Computed values

| crystal | symmetry | system | theory | remark | result |
|---|---|---|---|---|---|
| a-Al2O3 with an OH site density of 7.2 sites/nm² | - | reaction SiH2Cl2 → SiH2Cl* + Cl*, 1.11 nm² surface unit cell | ωB97M-V//r2SCAN+rVV10 | r2SCAN+rVV10 missed its lab check on barriers; includes a surface proton's move; one patch of a glass that a learned potential made; other bonds change too; the slab has a lower form | activation barrier from the adsorbed state 0.48 eV |
| InGaZnO4 in the amorphous state | - | O atom (bonded to 1 In and 3 Zn; 3.82 Å from the defect) at an O vacancy (charge +2; the missing O was bonded to 1 In, 1 Ga and 2 Zn; nearest metals Zn at 1.9 Å, Ga at 2.4 Å, Zn at 2.5 Å, In at 2.6 Å and Ga at 3.4 Å) | LAK on r2SCAN geometries | such values missed their lab check; a learned potential made the glass; includes a lasting rearrangement of the glass | ¹⁷O quadrupole coupling constant (C_Q) -1.56 MHz |
| baddeleyite-type hafnium oxide | - | palladium substituting for hafnium, M_tot = 0 μ_B at q = -2, M_tot = 1 μ_B at q = -3 | DD-r2SCAN | - | total mass-weighted distortion ΔQ (-2/-3) 2.25 amu^½ Å; largest atomic displacement between the -2 and -3 charge states 0.20 Å |
| silicon-I | - | tellurium at a substitutional site, charge +1, spin 1/2, about Td symmetry, nucleus: Si with 4 Si at 2.36 Å, 5.91 Å from the atom with the most spin, mean of 12 alike | r2SCAN on HSE06 geometries | probably depends on the cell's size; sensitive to the k-mesh; rough, as it's sensitive to the k-mesh; the isotropic part lacks core polarization | isotropic part of the ²⁹Si hyperfine tensor -4.69 MHz; axial spin-dipolar term b of the ²⁹Si A-tensor (A∥ = a_iso + 2b) -0.20 MHz |
| Langmuir-Hinshelwood step O* + C5H5* → OH* + cyclo[CCHCHCHCH]* on the (110) facet of Mo | - | - | rev-vdW-DF2 | not checked against measurements | ΔrE for separately adsorbed species 0.81 eV |
| tetragonal P42/nmc ZrO2 with La and Nb substituting 6.25% and 6.25% of the cations, respectively | - | coherent with the (001) plane of the polar phase at 0% biaxial strain, in its own most stable orientation, one SQS supercell (Zr28La2Nb2O64) | r²SCAN | the same calculation in r2SCAN+rVV10 missed its lab check | mean static dielectric constant at fixed strain 53.6; static relative permittivity perpendicular to the film plane, strain held fixed, 4-fold axis lying in the plane 70.8; smallest principal component of the clamped static dielectric tensor 20.0; intermediate principal static dielectric constant at constant strain 65.3; maximum principal static dielectric constant, strain-clamped 75.4 |
| Ru(0001) with 4.0 F per nm² on its terrace | - | etch step *RuO2 + *F → RuO2F(g) (the Ru is an adatom, and takes F from the terrace), 1.01 nm² cell | r2SCAN+rVV10 | a structure isn't fully relaxed; the saddle covers only part of the step | TS Bader partial charge on the reacting F atom -0.66 e |
| rupture of the Ge–H bond in GeH(GeH3)F-H (a cluster representing germanium) on reaction with OH⁻ in aqueous medium | - | 3 additional explicit H₂O, etchant at 1 mol L⁻¹, associative reaction path | PBE0-D3(BJ)/SMD//B3LYP-D4 | this method missed its lab check | free energy of the pre-reaction complex with respect to the isolated reactants at 25 °C 33.3 kJ/mol; Gibbs free energy of the first intermediate (adduct) relative to the separated reactants at 25 °C 3.5 kJ/mol; Gibbs free energy of the second intermediate (bond cleaved, new group on the central atom) relative to the separated reactants at 25 °C 89.2 kJ/mol; G_rel of the product complex (25 °C, reference: infinitely separated reactants) -10.9 kJ/mol |
| β-Si3N4(10-10) with 1.5 HF/nm² adsorbed on the bare surface | - | reaction HF(g) → HF(surface, split or whole), surface unit cell of 1.32 nm² | HSE06//r2SCAN+rVV10 | not checked against measurements; a rebuilt layer, which a real surface needn't reach | average reaction energy from zero to this coverage -4.74 eV; incremental reaction energy, averaged from 0.8 per nm² up to this coverage -4.86 eV |
| CHCHCCHC* fragmentation step giving CHCCHC* + CH* on an Co(0001) slab | - | - | r2SCAN+rVV10//rev-vdW-DF2 | not checked against measurements; its magnetic state may differ from rev-vdW-DF2's | ΔrE for separately adsorbed species 0.35 eV |
| α-quartz silica | - | zinc substituting for silicon, charge -1, spin 1/2, about C2 symmetry, nucleus: O with 2 Si at 1.60 to 1.62 Å, 2.59 Å from the atom with the most spin, mean of 2 alike | DD-PBE0 on HSE06 geometries | - | isotropic ¹⁷O hyperfine constant A_iso -5.04 MHz; oxygen-17 anisotropic hyperfine constant b, defined by A∥ = a + 2b -1.64 MHz; ¹⁷O CQ -5.37 MHz; integrated spin magnetization in the atom's Voronoi volume 0.008 electrons |
| 4H-silicon carbide | - | manganese substituting for silicon, 4H polytype, charge +1, spin 1, on the hexagonal site of Si, about C3v symmetry, nucleus: C with 3 Si at 1.90 Å and 1 Mn at 1.92 Å, 1.92 Å from the atom with the most spin, mean of 4 alike | PBEsol on HSE06 geometries | may be spin-contaminated | isotropic HFCC for ¹³C -13.6 MHz; b(¹³C) (where A∥ = a + 2b) -1.64 MHz; integrated spin magnetization in the atom's Voronoi volume -0.037 electrons |
| the reaction SiF2CH3* → CH3* + SiF2* on Si-terminated CoSi2(111) | - | - | harmonic transition-state theory on rev-vdW-DF2 | this method missed its lab check on barriers | 200 °C forward rate constant, log10(k/s⁻¹) 4.2; 300 °C forward rate constant, log10(k/s⁻¹) 5.5; 400 °C forward rate constant, log10(k/s⁻¹) 6.5; log10 of the backward rate constant in site⁻¹ s⁻¹ at 300 °C and unit coverages 7.5 |
| the gas-phase reaction Al(CH3CH(CH3)O)(CH3)2 + SiH3NHSiH3 → Al(N(SiH3)2)(CH3)2 + CH3CH(CH3)OH | - | second reactant: a molecular model of an imide bridge; surface modeled: silicon nitride | ωB97X-D3(BJ) | - | S(TS) − S(separated reactants) at 298 K and 1 bar on the singlet spin surface -215.0 J/(mol K); ΔZPE‡ (singlet, relative to separated reactants) -2.0 kJ/mol |
| HfSiO4 | I41/amd | Sb on Hf's site, charge +1, atom: Si with 4 O at 1.62 to 1.66 Å, 3.6 Å from the defect | r2SCAN ΔSCF | such values missed their lab check; the frozen core may make Si's shifts 10 to 20% too large | EB(Si 2p) − EB(Si 2p, perfect crystal) 0.49 eV; initial-state contribution to the Si 2p core-level shift relative to the perfect crystal 0.52 eV; final-state contribution to the Si 2p core-level shift relative to the perfect crystal -0.03 eV |
| Ga in place of Zn at the 180° domain wall on (10-10) in wurtzite ZnO | - | the zigzag inversion boundary IDB*, charge +1, one defect per 101 Å² of wall, wall moving held flat | r2SCAN on r2SCAN+rVV10 geometries | not checked against measurements; uncorrected for its images' field, which can attract the wall | energy barrier for the domain wall to step through the defect in the easier direction 1.401 eV; domain-wall step barrier through the defect, harder direction 1.538 eV; overall energy barrier for the domain wall to pass the defect, easier direction 1.567 eV; overall migration barrier of the domain wall past the defect in the harder direction 1.583 eV |
| gaseous HfOF | - | name: fluorooxohafnium | ωB97M-V//ωB97X-D3(BJ) | - | energy change on structural relaxation of the cation after vertical ionization -0.12 eV; ΔE for anion relaxation from the neutral equilibrium structure -0.03 eV |
| Σ3 [1-10](112) symmetric tilt grain boundary in RuAl of CsCl type, doped with O on an interstitial site | - | Γ = 1/0.87 atoms/nm² | RPBE | not checked against measurements | segregation energy for the energetically preferred site, interstitial solute in bulk RuAl as reference (negative = stable segregation) -0.61 eV |
| initially bare NiAl(110), after adsorbing 1.1 Br per nm² | - | 0.92 nm² cell | r2SCAN+rVV10 | from a provisional projection | mean ICOHP of the intact Al–Ni back bonds before modification, for surface Al bonded to 1 Br of the added atoms -1.42 eV; final-state average ICOHP of the unbroken back bonds to Ni of surface Al atoms having 1 added Br neighbours -1.29 eV |
| pristine Rh(111) | - | surface Rh atom (bonded to 2 H and 9 Rh; 0.1 Å above the adsorbate-free surface's top heavy atom; one of 2 alike) beside reacted Si2H6 (split into H2Si2 (on Rh) and 4 × H (on Rh)), surface concentration Γ = 1.01 nm⁻² | r2SCAN ΔSCF on r2SCAN+rVV10 geometries | its lab check passed, but had no case like this; other products may be lower | Rh 3d5/2 core-level binding energy (CLBE, Fermi-level reference, aligned to one measured peak) 306.84 eV; ΔBE(Rh 3d5/2) vs. the substrate peak -0.38 eV; Rh 3d5/2 BE shift from the substrate line (initial-state part only) -0.44 eV; final-state component of the Rh 3d5/2 CLS (referenced to the substrate line) 0.06 eV |
| gaseous MnO2Cl | - | name: chlorodioxomanganese | ωB97M-V//ωB97X-D3(BJ) | not checked against measurements; unsure, as CCSD(T) disagrees; the double hybrid and the other functionals disagree; a ground state's spin is unsure | adiabatic electron affinity (AEA) 3.62 eV |
| V_O–2H complex near the interface of a-HfO2 on a-In3GaZn2O8 | - | within non-crystalline In3GaZn2O8, 6.4 Å from interface no. 1 | HISS | one site in one model; a lower structure may be missing; not checked against measurements | binding energy of 2 H relative to free atoms (positive = bound), in charge state +2 before and after 4.39 eV; passivation energy gain relative to 2 free H atoms (positive = bound), for the Fermi level at EC in a-In3GaZn2O8 4.39 eV |
| product complex of the gas-phase reaction Hf(CH3O)(MeCp)2(CH3) + Si(NH2)4 → Hf(NHSi(NH2)3)(CH3O)(MeCp)(CH3) + MeCpH | - | singlet; second reactant: a molecular model of an amino group; surface modeled: silicon nitride; MeCpH: 1-methylcyclopentadiene | ωB97X-D3(BJ) | - | entropy minus the summed entropies of the isolated reactants, all at 1 bar and 298 K -156.6 J/(mol K); Hf···N separation in the additional bonding contact between the reactants 2.40 Å; Mayer bond order of the additional Hf–N bond between the two reactants 0.40; Σq_Hirshfeld (atoms of reactant 1) 0.03 e |
| amorphous indium-gallium oxide (1:1 In:Ga) | - | O atom (bonded to 2 In and 1 Ga; 3.23 Å from the defect) at interstitial H (charge +1; as a hydroxyl; nearest metals Ga at 2.4 Å, In at 2.7 Å, In at 2.8 Å, Ga at 3.1 Å and Ga at 3.3 Å) | LAK on r2SCAN geometries | such values missed their lab check; a learned potential made the glass | ¹⁷O quadrupole coupling constant (C_Q) 4.80 MHz |